Computed values

According to r2SCAN+U, NaMn4O8 in P4_1 (element: Na) has a computed energy gap E_g of the framework with all Na atoms removed of 1.87 eV.
At the r2SCAN+U level, Cs2CoFe2O6 in I-42d shows a volume per atom of 19.5 A^3/atom.
At the r2SCAN+U level, CsNiF4 in P-62m shows a volume per atom of 16.4 A^3/atom.
At the HSE level, TlRhSnBr6 in R3 shows a computed direct gap E_g^dir of 2.53 eV.